Calculated properties

alpha-Al2O3 in R-3c, La on Al's site next to interstitial H, charge 0, spin 1/2, about C1 symmetry, nucleus: O with 3 Al at 1.82 to 1.94 Å, 1 H at 1.97 Å and 1 La at 2.15 Å, 1.97 Å from the atom with the most spin by r2SCAN on HSE06 geometries (remark: this charge is never the stable one; in a test radical the isotropic part was over 25% off the all-electron value) => isotropic ¹⁷O HFCC -53.6 MHz, anisotropic ¹⁷O hyperfine coupling constant b (A∥ = a + 2b) -8.83 MHz
monoclinic HfO2 in P21/c, complex of a substitutional fluorine impurity at the oxygen site and a substitutional barium impurity at the hafnium site, charge 0, spin 1/2, on the O site with 3 Hf at a mean 2.08 Å, about C1 symmetry, nucleus: O with 1 O at 2.04 Å and 4 Hf at 2.13 to 2.76 Å, with the most spin by PBEsol on HSE06 geometries (remark: this charge is never the stable one) => isotropic ¹⁷O HFCC -61.8 MHz, anisotropic ¹⁷O hyperfine coupling constant b (A∥ = a + 2b) -75.2 MHz, ¹⁷O nuclear quadrupole coupling e²Qq/h -6.19 MHz, spin-up minus spin-down electron count in the atom's Voronoi cell 0.470 electrons